DFT results

1. orthorhombic CoGaSn [Pnma, No. 62]: r²SCAN magnetic moment 0.00 μB/atom